SiO₂ with a Fe overlayer | r²SCAN with HSE06 band edges (remark: a learned potential made the glass; doubtful) | hole barrier 5.07 eV